According to DFT-r2SCAN, BiHP4O12 (space group P-1, no. 2) has a G-modulus of 28.7 GPa, a Young's modulus of elasticity of 67.9 GPa, a Poisson's ratio of 0.18, a crystallographic density D_x of 3.81 g/cm^3, a bulk modulus −V(∂P/∂V) of 30.4 GPa and a universal anisotropy factor A_U of 1.6.
According to r2SCAN+U+rVV10, KCu2TcCl8 (space group P-1, no. 2) has a maximum spin moment within an atomic sphere of 1.98 μ_B.
At the DFT-r2SCAN level, Nb5NiRu6 (space group Immm, no. 71) shows an unscreened free-carrier plasma energy ħω_p of 2.69 eV, a minimum unscreened plasma energy over polarizations of 2.38 eV, a lowest-energy plasmon of 11.16 eV, a total solar absorptance of an opaque surface of 39 %, a visible light transmission (VLT) through a 10 nm film of 10 % and a hyperbolic window width of 0.00 eV.
At the DFT-r2SCAN level, Nb5Pd4Pt (space group P4/mmm, no. 123) shows a mean Bader basin volume V_Bader of Nb of 14.2 Å3, a mean Bader basin volume V_Bader of Pd of 17.8 Å3 and a mean Bader basin volume V_Bader of Pt of 18.9 Å3.
According to DFT-r2SCAN, Ti3Mn2Ag (space group P4/mmm, no. 123) has a magnetic moment per atom of 0.00 Bohr magnetons per atom.
According to DFT-r2SCAN, Ca3Ni2Zn2As4 (space group P-3m1, no. 164) has an atomic volume of 19.9 A^3/atom.
According to r2SCAN+rVV10, Ni5SiTe2 (space group I4/mmm) has a G-modulus of 39.4 GPa, a Young's modulus of elasticity of 94.8 GPa, a Poisson's ratio of 0.20, a crystallographic density D_x of 7.70 g/cm^3, a bulk modulus −V(∂P/∂V) of 49.7 GPa and a universal anisotropy factor A_U of 1.1.
At the r2SCAN+rVV10 level, Ra4PoI5 (space group Immm) shows a plasma frequency of 1.73 eV, a root-mean-square Fermi velocity of 4.10 ×10⁵ m/s, a ρ·λ of 74.8 ×10⁻¹⁶ Ω m², an ω_p,min of 0.71 eV, a max. plasma freq. of 2.12 eV and a resistivity × MFP along the best axis of 52.3 ×10⁻¹⁶ Ω m².